With PBEsol, we obtain for TiTa₃Si₂(113) surface [Cmmm, No. 65] a surface energy of 2.70 J/m².
With r2SCAN, we obtain for La₂CuAlO₆ [R3̄, No. 148] a bulk modulus of 183 GPa.
Calculations on CsSn₂Br₅ [I4/mcm, No. 140] with HSE06 with spin-orbit coupling yield an excess of the least direct gap over the band gap by HSE06 with spin-orbit coupling of 0.17 eV and a narrowing of HSE06's band gap by spin-orbit coupling of 0.07 eV.
Calculations on LiPbCu₁₅Zn₇Sn₈S₃₂ [P1, No. 1] with r2SCANh yield a theoretical band gap of 1.10 eV.